Calculated properties

ordered AgGa$_{0.5}$Al$_{0.5}$Te$_2$ (I$\bar{4}$), point defect $\mathrm{V_{Te}}$, defect formation energy minimized over growth conditions by r²SCAN+rVV10 with HSE06 band edges → formation energy (E$_F$ = E$_g$/2) 2.17 eV
CeCo2Si2(001) slab (I4/mmm, #139), top layer a half layer of Ce, then Si by r2SCAN → surface energy γ 1.71 J/m²
CuMg2GaS4 (I-42m), Ga on Mg's site by r²SCAN with HSE06 band edges → unpaired electron number in the q = +1 state 0.00, unpaired electron number in the q = 0 state 1, unpaired electron number in the q = -1 state 0.00
TaSe$_2$ (tantalum diselenide) (R$\bar{3}$m) by r²SCAN+rVV10 → nearest-neighbour Ta–Se distance 2.59 Å